Simulation summary

According to r2SCAN on r2SCAN+rVV10 geometries, intact adsorbed tBuOH on hydroxylated monoclinic HfO₂(1̄11) surface (2.3 terminal OH/nm², 2.3 bridging OH/nm²) (coverage 0.76 × 10¹⁴ cm⁻²) has a change in vacuum level on adsorption (after minus before) of -0.55 eV.

At the r2SCAN on r2SCAN+rVV10 geometries level, the adsorbed product of the step O-Y(MeCp)2* + O3 → O-Y(MeCp)(MeCpO3)* (earlier: Y(MeCp)3 binds at O-H and loses MeCp as MeCpH) on (101) surface of α-cristobalite SiO₂ with a single-silanol density of 4.9 nm⁻² (coverage 0.61 × 10¹⁴ cm⁻²) (remark: the product may have lower forms) shows a change in vacuum level on adsorption (after minus before) of -0.19 eV.